First-principles data

When monoclinic Ti3Al8 (C2/m) is calculated with DFT (PBE), the density of states within about 0.4 eV of the Fermi level is 0.541 states/eV per atom.
When a (001) slab of orthorhombic barium germanate (BaGeO3) (P212121) (t_film = 6.4 Å) is calculated with DFT (PBEsol), the ionization energy is 5.34 eV.
When hexagonal YAgSi (P-62m) is calculated with DFT (PBE) (remark: doubtful: the average over energy may be far from the value at the Fermi level itself, and can even change the other way), the density of states within about 0.4 eV of the Fermi level is 0.204 states/eV per atom.
We ran DFT (LDA) on a neutral Ga vacancy defect in tetragonal InGa2N3 (I-4m2) (+2% biaxial strain in the (001) plane of the ordered structure, 30-atom supercell) and found that its net spin moment of the cell is 3 μB and its largest spin moment on one atom is 0.695 μB.
When InAlSO2 (P1) is calculated with DFT (PBEsol), the hole mass (harmonic mean over directions) is 1.422 m_e.
When a neutral O vacancy defect (next to 1 Cd and 3 Zn) in orthorhombic MgCdZn4O6 (Pmm2) (24-atom cell, μi = μi(pure element)) is calculated with MACE-MPA-0 (machine-learned potential), the defect formation energy is 3.79 eV.
We ran DFT (r2SCAN) on the (001) surface of AuBe (P213) (9.3 Å film) and found that its surface energy is 1.16 J/m2.
When CsRbSnCl6 (F-43m) is calculated with DFT (PBEsol), the bulk modulus is 12 GPa.
We ran DFT (PBEsol) on a neutral Sb-on-S antisite defect in a sheet of GeSb2STe3 (28-atom cell, μi = μi(pure element)) and found that its defect formation energy is 1.15 eV.
When the rock-salt cesium iodide(110) surface (t_film = 13.5 Å) is calculated with DFT (PBEsol), the electron affinity is 1.65 eV. Measurements on CsI (Pm-3m) find an electron affinity of 0.1 eV.
When a neutral In-on-Ge antisite defect in rhombohedral ZnIn2GeO6 (R-3) (40-atom host supercell) is calculated with DFT (PBE), the mean outward shift of the defect site's first shell of neighbours is 0.187 Å and the largest shift of a host atom is 0.195 Å.
When the orthorhombic Ta2WCN2(010) surface (Amm2) (t_film = 5.8 Å) is calculated with vdW-DF, the work function is 4.10 eV.
We ran PBE+D3(BJ) on a neutral S vacancy defect (site 2 of 3) in trigonal ordered ZrS1.5Se0.5 (P-3m1) (36-atom host supercell) and found that its mean outward shift of the defect site's first shell of neighbours is 0.335 Å and its largest shift of a host atom is 0.353 Å.
When the neutral F interstitial in monoclinic LiCuAl10O16 (P2/m) (28-atom host supercell) is calculated with DFT (r2SCAN), the calculated widest gap near the Fermi level is 2.960 eV and the calculated gap between filled and empty levels is 0.649 eV.
When a neutral S vacancy (4-fold site) in BaMo6S8 (R-3) (30-atom cell, from the pure elements) is calculated with PET-OMAD-S (machine-learned potential), the defect formation energy is 3.39 eV.
When a neutral Al vacancy defect in trigonal InGa2Al3P6 (P31m) (36-atom host supercell) is calculated with BLYP, the net spin moment of the cell is 1.074 μB and the largest spin moment on one atom is 0.290 μB.
When a (110) slab of tetragonal chromium tantalate (CrTaO4) (I41md) (t_film = 7.0 Å) is calculated with DFT (PBE), the electron affinity is 5.36 eV.
When Bi2Sb2STe2Se3 (Cm) is calculated with PET-MAD-S 1.6+D3(BJ) (machine-learned potential), the shear modulus (Hill average) is 17.64 GPa, the Young's modulus (Hill average) is 44.74 GPa, the highest zone-centre vibration of the computed cell is 194.8 cm⁻¹, the energy of mixing from Bi2Sb2STe5 and Bi2Sb2SSe5 in the C2/m structure is -10.30 meV/atom, the Poisson's ratio (Hill average) is 0.268 and the longitudinal speed of sound in a polycrystal is 2.885 km/s.
We ran DFT (LDA) on the rhombohedral InBAs2(11-20) surface (R3m) (t_film = 3.8 Å) (remark: doubtful: it includes the strain energy of another functional's geometry) and found that its surface energy is 0.37 J/m2.
When tetragonal ZrMoTe8 (P422) is calculated with DFT (PBEsol), the density of states within about 0.2 eV of the Fermi level is 0.282 states/eV per atom.
When the orthorhombic CoSbO4(110) surface (Imma) (t_film = 6.3 Å) is calculated with vdW-DF, the electron affinity is 5.55 eV.
When the pseudobrookite-type trititanium pentoxide(001) surface (t_film = 5.0 Å) is calculated with DFT (PBEsol), the ionization energy is 4.76 eV.
When a Si-on-Ga substitution (site 2 of 2) in rhombohedral Ga2AlInO6 (R3) (1 out of 8) is calculated with PBE+D3 (remark: doubtful: it includes the strain energy of another functional's geometry), the substitution energy is -0.15 eV.
We ran DFT (PBEsol) on the monoclinic Ga5P2As2Sb(010) surface (Cm) (t_film = 8.0 Å) and found that its surface energy is 0.68 J/m2.
When 3R-WS2 (R3m) is calculated with SCAN, the mean electron mass is 0.56 m_e.
We ran DFT (PBEsol) on a neutral In-on-Te antisite in InTe (Fm-3m) (32-atom cell) and found that its density of states within about 0.4 eV of the Fermi level is 0.392 states/eV per atom.
We ran DFT (PBE) on the hexagonal cadmium telluride(10-10) surface (t_film = 16.2 Å) and found that its surface energy is 0.18 J/m2.
We ran HSEsol on an ultrathin sheet of germanium selenide (GeSe) and found that its ionization energy is 4.83 eV.
We ran DFT (PBE) on a Hf-on-Mo substitution (site 2 of 3) in trigonal Ti3Mo3C4Si2 (P3m1) (11.1% Hf doping) and found that its density of states within about 0.4 eV of the Fermi level is 0.478 states/eV per atom.
We ran TPSS on Ti2CrN3 (C2/m) and found that its net moment is 0.31 μB/atom.
When the orthorhombic ordered In0.5Ga0.5S(100) surface (Pmn21) (t_film = 5.7 Å) is calculated with HSE06@PBE, the calculated band gap is 1.59 eV.
We ran DFT (r2SCAN) on a Se-on-As substitution (site 1 of 4) in monoclinic In3Al2PAs4 (Cm) (1 out of 12) and found that its lattice constant a is 7.264 Å, its lattice constant b is 4.180 Å, its lattice constant c is 17.16 Å, its mean distance from the doped site to its 4 nearest neighbours is 2.602 Å and its change in volume per atom is 0.685 %.